crystal  system  theory  remark  reaction energy of the ligand's uptake [eV]
α-AlF$_3$ (01-12) surface with one additional AlF$_3$ unit on it  reaction AlI2* + F* + HI(g) → AlI3* + HF(g) at the added Al atom (originally bonded to 5 F), 1.92 nm² cell  rev-vdW-DF2//r²SCAN+rVV10  not checked against measurements; a state may be metastable  0.56
α-Al$_2$O$_3$(0001) slab with a fluorinated surface holding 15.3 F per nm²  reaction Al(CH3CN)* + CH3CN(g) → Al(CH3CN)2* at a top Al atom (originally bonded to 3 O and 3 F), 1.37 nm² cell  HSE06-D3(BJ)//r²SCAN+rVV10  not checked against measurements; a state may be metastable  -1.13
amorphous HfO$_2$ (6.7 F nm⁻²)  reaction HfI2* + F* + HI(g) → HfI3* + HF(g) at a top Hf atom (originally bonded to 5 F and 1 O), 1.19 nm² cell  rev-vdW-DF2//r²SCAN+rVV10  not checked against measurements; a state may be metastable; one patch of a glass that a learned potential made; the surface is metastable, as it has a lower form  0.52
bare (010) face of beta-phase Ga$_2$O$_3$  reaction Ga(CF3COO)2* + CF3COOH(g) → Ga(CF3COO)3* + H* (on O) at a top Ga atom (originally bonded to 3 O), 1.37 nm² cell  ωB97M-V//r²SCAN+rVV10  not checked against measurements; a state may be metastable; crowded by its periodic images; the surface is metastable, as it has a lower form  -2.00